{"formula": "SSeSn", "case": "2D sheet", "xc": "GLLB-SC", "hole mass (harmonic mean over directions) [m_e]": 0.422}
{"formula": "ordered Sn₀.₇₅Si₀.₂₅C", "sg": "P4̄3m, #215", "xc": "PBE+SOC", "remark": "doubtful: it includes the strain energy of another functional's geometry", "formation energy [eV/atom]": 0.6}